Simulation summary

When BaTaS3 (space group P63/mmc) (on the lattice of BaVS3) is calculated with DFT (PBEsol), the calculated band gap is 0.00 eV.
We ran PBE+D3(BJ) on SnReTeO8 (space group P3m1) and found that its calculated band gap is 0.00 eV.
We ran DFT (PBE) on Pt9Al2Ge (space group P-3m1) and found that its calculated band gap is 0.00 eV.
We ran r2SCAN meta-GGA on Sn3PtS8 (space group R-3m) (-0.8% isotropic strain within the (0001) plane) and found that its calculated band gap is 1.15 eV.
When MgSnO3 (space group I4/mcm) is calculated with DFT (PBEsol), the calculated band gap is 1.61 eV. Measurements on MgSnO3 (phase not stated) find an optical gap of 3.38 eV (film, direct allowed, spray-deposited from 1:1 Mg:Sn solution, annealed at 500 C, Tauc plot).
We ran AM05 on Si6GeC5 (space group P31m) (-1% isotropic strain within the (0001) plane) and found that its calculated band gap is 1.31 eV.
We ran DFT (PBE) on CaNiPCl (space group I-4m2) and found that its calculated band gap is 0.00 eV.
When beta-cristobalite SiO2 (space group I-42d) (+1% isotropic strain within the (001) plane) is calculated with GW (G₀W₀@PBE), the calculated band gap is 8.80 eV. Measurements on unstrained SiO2 (amorphous, fused silica) find a band gap of 9.0 eV (298 K).
When NiBi2SiO6 (space group R3) is calculated with PBEsol0, the calculated band gap is 5.13 eV.
When Ge3Si3N8 (space group C2) (uniaxial [001] strain of +1.6%) is calculated with HSE03, the calculated band gap is 4.24 eV.
When TaWC (space group P3m1) is calculated with LAK, the calculated band gap is 0.00 eV.
We ran DFT (PBEsol) on LuCu2Tl (space group Fm-3m) and found that its calculated band gap is 0.00 eV.